Heusler YPd$_{2}$In, at the r2SCAN equilibrium geometry
functional: LAK
remark: the lattice has imaginary phonons at 295 K in one or more functionals
v$_{F}$ (Fermi-surface average): 7.27 ×10⁵ m/s

LaSn$_{2}$ (Cmmm, No. 65), r²SCAN geometry, a < c < b setting
functional: DFT-r2SCAN
v$_{F}$ (Fermi-surface average): 6.84 ×10⁵ m/s

IrPdB (Fdd2, No. 43), r2SCAN-optimized geometry with lattice parameters c < a < b
functional: LAK
v$_{F}$ (Fermi-surface average): 3.84 ×10⁵ m/s

KHgAs (P6$_{3}$/mmc, No. 194), at the r2SCAN equilibrium geometry
functional: DFT-r2SCAN
remark: without dispersion, so weakly bound layers or chains may lie too far apart; its Fermi surface is small, so slight doping could change this greatly; it has a gap, or nearly one, in some functional, so may be no metal
v$_{F}$ (Fermi-surface average): 4.88 ×10⁵ m/s

NbPtSi (Pnma, No. 62), relaxed using the r2SCAN functional, b the shortest axis and c the longest
functional: LAK
v$_{F}$ (Fermi-surface average): 3.43 ×10⁵ m/s

filled skutterudite LaPt$_{4}$Ge$_{12}$, at the r2SCAN equilibrium geometry
functional: DFT-PBEsol
v$_{F}$ (Fermi-surface average): 4.47 ×10⁵ m/s

LaGa$_{2}$ (P6/mmm, No. 191), at the r2SCAN equilibrium geometry
functional: LAK
remark: the lattice has imaginary phonons at 295 K in one or more functionals
v$_{F}$ (Fermi-surface average): 5.82 ×10⁵ m/s

SrAl$_{2}$Si$_{2}$ (P$\bar{3}$m1, No. 164), at the r2SCAN equilibrium geometry
functional: DFT-PBEsol
v$_{F}$ (Fermi-surface average): 5.15 ×10⁵ m/s